r2SCAN meta-GGA gives monoclinic Ag3GeP7 (P21/m, #11) a r2SCAN gap without the coupling of 0.38 eV. r2SCAN+rVV10 shifted to the HSE06 gap predicts that monoclinic C16H14Br2CuN2O4 (C2/c, #15) has a refractive index at long wavelengths of 1.87, an electronic permittivity of 3.49, a refractive index at 589 nm of 1.94, a birefringence at long wavelengths of 0.432, a birefringence at 589 nm of 0.481 and an onset of direct absorption at 1 per μm of 2.76 eV. r2SCAN+rVV10 predicts that C12H11N3O7 (P-1) has an electron effective mass of 9.00 m_e. r2SCAN+rVV10 gives monoclinic As4O5Cl2 (P21/c, #14) a nearest neighbours (As–O) of 1.75 Å and a nearest neighbours (As–Cl) of 2.28 Å.